ordered AlAs₀.₆Sb₀.₄ (space group R3m) by PBE => harmonic mean of the directional hole effective masses 0.207 m₀
Sn₂Ge₂SeTe₃ (space group Cm) by PBE (remark: doubtful: the gap is so narrow that the bands may be inverted) => harmonic mean of the directional hole effective masses 0.313 m₀